Simulation summary

stumpflite (PtSb) / PBEsol / N(E) within ~0.2 eV of EF 0.442 states/eV per atom / ⟨vF⟩ 8.050 10⁵ m/s / m.p. 1212 K [measured: melting point 1050 °C (incongruent)]
tetragonal Sr₃Hf₃Al₂C₂ (strontium hafnium aluminum carbide) in P4̄m2 / r2SCAN / N(E) within ~0.2 eV of EF 0.311 states/eV per atom
orthorhombic PtSn₄ intermetallic in Ccce, +0.75% (001) biaxial strain / PBEsol / N(E) within ~0.2 eV of EF 0.373 states/eV per atom / E(ε) − E(0) 0.857 meV/atom / average in-plane stress (tensile positive) 0.843 GPa
monoclinic NbWS₄ (niobium tungsten sulfide) in Cm, +1.2% (100) biaxial strain / PBE+D3(BJ) / N(E) within ~0.2 eV of EF 0.440 states/eV per atom / E(ε) − E(0) 3.849 meV/atom / average in-plane stress (tensile positive) 3.075 GPa